Simulation summary

## wurtzite AlN, H(N), neutral, H relaxed off-center, resembling a vacancy-interstitial pair
HSE06 results
on-site force constant of H along the softest direction: 3.6 eV/Å²
intermediate principal on-site spring constant k_mid of hydrogen: 4.3 eV/Å²
on-site force constant of H along the stiffest direction: 17.5 eV/Å²

## zinc-blende BP in F-43m, No. 216, H(i), charge state -1
PBEsol results
remark: from a small supercell, whose images affect the defect strongly
isotropic on-site force constant of H: 4.1 eV/Å²

## 4H-SiC in P63mc, interstitial H, 4H polytype, charge -1
PBEsol results
on-site force constant of H along the softest direction: 7.1 eV/Å²
intermediate principal on-site spring constant k_mid of hydrogen: 7.1 eV/Å²
on-site force constant of H along the stiffest direction: 7.5 eV/Å²

## zinc-blende GeSi, H(i), ordered host, defect in charge state +1
HSE06 results
remark: rough, as an atom is too loosely held to be harmonic
on-site force constant of H along the softest direction: 0.4 eV/Å²
intermediate principal on-site spring constant k_mid of hydrogen: 0.4 eV/Å²
on-site force constant of H along the stiffest direction: 15.5 eV/Å²

## zinc-blende BAs, H(i), charge state -1
PBEsol results
remark: from a small supercell, whose images affect the defect strongly
on-site force constant of H along the softest direction: 4.6 eV/Å²
intermediate principal on-site spring constant k_mid of hydrogen: 4.6 eV/Å²
on-site force constant of H along the stiffest direction: 17.3 eV/Å²